Computed values

Q: What does PET-OMat-S (machine-learned potential) give for InAl3SbAs3 in P3m1 (+1.5% biaxial strain in the (10-10) plane)?
A: The E(ε) − E(0) is 4.176 meV/atom and the mean in-plane normal stress in the tension-positive convention is 1.647 GPa.

Task: estimate the GGA-PBEsol result for B₂C₂Mg in I4/mcm (remark: without LO-TO splitting).
Answer: highest Γ-point phonon frequency 1389 cm^-1

Task: estimate the LDA result for Al₆As₅Sb in P4̄m2.
Answer: volume 23.5 Å3/atom

Task: estimate the r²SCAN result for Cd₂HgMg₂Te₅ in R3m (-2.4% (0001) biaxial strain).
Answer: E(ε) − E(0) 9.090 meV/atom and mean in-plane normal stress in the tension-positive convention -1.780 GPa

Task: estimate the GGA-PBEsol result for Al₂B₂GaSb₅ in R3m (uniaxial strain ε = -0.5% along [0001]) (remark: without LO-TO splitting).
Answer: highest Γ-point phonon frequency 569 cm^-1

Task: estimate the B3LYP+SOC result for AsCd₂Sb₃Sn₂ in C2 (under uniaxial strain of +3% in the [100] direction, other dimensions fixed).
Answer: E(ε) − E(0) 6.293 meV/atom and uniaxial stress (tension positive) 1.875 GPa

Task: estimate the r²SCAN result for Na₂SbTe₄Y in P2/m.
Answer: direction-averaged hole mass m_h (harmonic mean) 0.326 m₀

Task: estimate the r²SCAN result for FLaO₃Se in P1̄ (uniaxial strain ε = -3% along [001]).
Answer: static k value 8.8

Task: estimate the PET-MAD-S 1.6 (machine-learned potential) result for LaTe₂Tl in R3m.
Answer: volume 39.1 Å3/atom

Q: What does HSE give for AlBeGaSe₄ in I4̄?
A: The E_form is -0.88 eV per atom.

Q: What does LDA give for MoRu in Pm3̄m?
A: The average electron speed at the Fermi level is 3.353 10⁵ m/s.

Task: estimate the PET-OMAD-S+D3(BJ) (machine-learned potential) result for ordered CaSe₀.₈Te₀.₂ in I4/m (-2% (001) biaxial strain).
Answer: volume 24.3 Å3/atom

Task: estimate the GGA-PBEsol result for ordered Cd₀.₂₅Zn₀.₇₅O in R3̄m.
Answer: polycrystalline shear modulus in the Voigt-Reuss-Hill approximation 60.17 GPa, Young's modulus (Voigt–Reuss–Hill average) 162.1 GPa, single-crystal elastic constant C11 256.0 GPa, single-crystal elastic constant C12 140.0 GPa and single-crystal elastic constant C13 128.6 GPa

Q: What does GGA-PBEsol give for Br₃CsGa in P1̄?
A: The E_form is -1.38 eV per atom.

Q: What does HSE give for BeHgMnSe3 in Imm2 (remark: not the ground state)?
A: The calculated VBM–CBM gap is 1.29 eV.

Task: estimate the LDA result for Sr2Rh3Zn in R-3m.
Answer: DOS within ~0.4 eV of E_F 0.928 states/eV per atom

Q: What does PET-MAD-S 1.6 (machine-learned potential) give for CSY₂ in P6₃/mmc?
A: The single-crystal elastic constant C44 is 70.55 GPa, the polycrystalline Poisson's ratio ν (Hill average) is 0.205, the polycrystalline P-wave velocity is 6.440 km/s, the S-wave velocity of the polycrystalline material is 3.924 km/s and the Debye temperature from elastic constants is 481.0 K.

Task: estimate the HSE result for AgAl₄ in R3̄m (uniaxial strain ε = +1% along [112̄0]).
Answer: calculated VBM–CBM gap 0.00 eV

Task: estimate the PBEsol+SOC result for Ni₃Sb in Pm3̄m.
Answer: calculated VBM–CBM gap 0.00 eV

Task: estimate the HSE06+D3 result for solid hydrogen peroxide (HO).
Answer: calculated VBM–CBM gap 7.28 eV

Task: estimate the SevenNet-l3i5 (machine-learned potential) result for rutile MoO2 in P42/mnm (+2.4% shear strain between [110] and [001]).
Answer: minimum optical phonon frequency ω_min at the Γ point (imaginary modes negative) 124.0 cm^-1

Task: estimate the LDA result for BeHgMg₂S₄ in R3m.
Answer: direction-averaged hole mass m_h (harmonic mean) 0.474 m₀

Q: What does r2SCAN+D3(BJ) give for HfSnS4 in C2/m (remark: without LO-TO splitting)?
A: The highest Γ-point phonon frequency is 337 cm^-1.

Q: What does MACE-MPA-0+D3(BJ) (machine-learned potential) give for PbHgBr2I2 in C2/m (remark: without LO-TO splitting)?
A: The highest Γ-point phonon frequency is 128 cm^-1.